Task: estimate the DFT-PBE result for trinickel boride (Ni3B) [Pnma, #62].
Answer: net magnetic moment 0.00 μB/atom